CdTl4P4Se [R3m], +2.4% uniaxial strain along [1-100] / PBEsol / E_strain: 3.057 meV atom⁻¹ / uniaxial tensile stress (negative in compression): 1.540 GPa
orthorhombic calcium zirconate [Pnma], +0.8% biaxial strain in the (010) plane / PBEsol / E_strain: 1.683 meV atom⁻¹ / average in-plane normal stress (+ tensile, − compressive): 2.706 GPa
HfSiO4 [F-43m], -2.4% uniaxial strain along [110] / PBEsol / E_strain: 2.682 meV atom⁻¹ / uniaxial tensile stress (negative in compression): -1.560 GPa
GePt2Se2Sn [P21], -3% biaxial strain in the (001) plane / r2SCAN / E_strain: 32.52 meV atom⁻¹ / average in-plane normal stress (+ tensile, − compressive): -9.039 GPa
Mg2LaAs2 [P-3m1], +4.5% biaxial strain in the (0001) plane / mBEEF (remark: doubtful) / E_strain: 31.76 meV atom⁻¹
ε-InSe [P-6m2], +3.6% uniaxial strain along [11-20] / r2SCAN+D3(BJ) / E_strain: 6.537 meV atom⁻¹ / uniaxial tensile stress (negative in compression): 1.939 GPa
LiO2Br [P42/ncm], +1.2% biaxial strain in the (001) plane / LDA (remark: doubtful: it relaxed to a cell whose proportions differ from the given one's by over 8%) / E_strain: 0.791 meV atom⁻¹ / average in-plane normal stress (+ tensile, − compressive): 0.852 GPa
CeNi2P2 [I4/mmm], +1.6% biaxial strain in the (100) plane / r2SCAN / E_strain: 5.987 meV atom⁻¹ / average in-plane normal stress (+ tensile, − compressive): 4.033 GPa
Pd2CuIn [P4/mmm], -2% biaxial strain in the (110) plane / PET-OMat-S (machine-learned potential) / E_strain: 8.202 meV atom⁻¹ / average in-plane normal stress (+ tensile, − compressive): -4.141 GPa
TaP [I41md], +2% uniaxial strain along [001], other dimensions held / LDA / E_strain: 5.655 meV atom⁻¹ / uniaxial tensile stress (negative in compression): 5.849 GPa
NiPd2Si8Ti5 [Pm], -2% biaxial strain in the (001) plane / PET-OMat-S (machine-learned potential) / E_strain: 8.745 meV atom⁻¹ / average in-plane normal stress (+ tensile, − compressive): -4.883 GPa
Mg2ZnHgSe4 [Cm], +2% uniaxial strain along [100], other dimensions held / PBEsol / E_strain: 2.604 meV atom⁻¹ / uniaxial tensile stress (negative in compression): 1.670 GPa
AgNa2S6Tl3 [C2/m], +0.75% biaxial strain in the (001) plane / SCAN+rVV10 / E_strain: 0.715 meV atom⁻¹ / average in-plane normal stress (+ tensile, − compressive): 0.780 GPa
AlCuPt2 [P2/m], +2% uniaxial strain along [001], other dimensions held / MACE-MPA-0 (machine-learned potential) / E_strain: 4.437 meV atom⁻¹ / uniaxial tensile stress (negative in compression): 4.774 GPa
Al3As7B2In2 [R3m], -3% biaxial strain in the (0001) plane / r2SCAN / E_strain: 19.96 meV atom⁻¹ / average in-plane normal stress (+ tensile, − compressive): -5.060 GPa
tetragonal SrTiO3 [I4/mcm], -0.75% biaxial strain in the (110) plane / PBEsol / E_strain: 1.729 meV atom⁻¹ / average in-plane normal stress (+ tensile, − compressive): -3.054 GPa
RuZrNbN2 [R3m], -3% uniaxial strain along [0001], other dimensions held / MACE-MPA-0 (machine-learned potential) / E_strain: 13.51 meV atom⁻¹ / uniaxial tensile stress (negative in compression): -11.81 GPa
N4S3SeSr10 [P1], -1% biaxial strain in the (010) plane / PET-OMAD-S (machine-learned potential) / E_strain: 1.508 meV atom⁻¹ / average in-plane normal stress (+ tensile, − compressive): -1.022 GPa
Al2CoIr [P4/mmm], +1% biaxial strain in the (001) plane / PET-OMat-S (machine-learned potential) / E_strain: 2.805 meV atom⁻¹ / average in-plane normal stress (+ tensile, − compressive): 3.516 GPa
Ag2HgSSnTe3 [Cm], +1.6% biaxial strain in the (010) plane / OFR2 / E_strain: 2.818 meV atom⁻¹ / average in-plane normal stress (+ tensile, − compressive): 0.989 GPa
manganese monogermanide (MnGe) [P213], +2% biaxial strain in the (111) plane, other dimensions held / r2SCAN (remark: doubtful) / E_strain: 6.631 meV atom⁻¹ / average in-plane normal stress (+ tensile, − compressive): 3.144 GPa
Li3N [P6/mmm], -1% biaxial strain in the (0001) plane / AM05 / E_strain: 1.195 meV atom⁻¹ / average in-plane normal stress (+ tensile, − compressive): -1.618 GPa
lithium tetraselenophosphate (Li3PSe4) [Pmn21], -1.6% biaxial strain in the (010) plane / r2SCAN / E_strain: 1.553 meV atom⁻¹ / average in-plane normal stress (+ tensile, − compressive): -0.670 GPa
aluminum nitride (AlN) [F-43m], +3% shear strain between [110] and [001] / MEAM (force field) / E_strain: 2.868 meV atom⁻¹ / shear stress σ_s: 2.947 GPa